{"formula": "RbScZnBr4Cl2", "sg": "#5", "xc": "LDA+U", "remark": "doubtful: it includes the strain energy of another functional's geometry", "formation energy referenced to the P312 phases of RbScZnBr6 and RbScZnCl6 [meV per atom]": 0.356}
{"formula": "RbScZnBr3Cl3", "sg": "#1", "xc": "B1WC", "remark": "doubtful: it includes the strain energy of another functional's geometry", "formation energy referenced to the P312 phases of RbScZnBr6 and RbScZnCl6 [meV per atom]": 0.721}